DFT results

At the optB88-vdW+U level, Co2SbAsS2 (P21) (remark: doubtful: it includes the strain energy of another functional's geometry) shows an energy of mixing from CoAsS and CoSbS in the Pca21 structure of 16.78 meV/atom.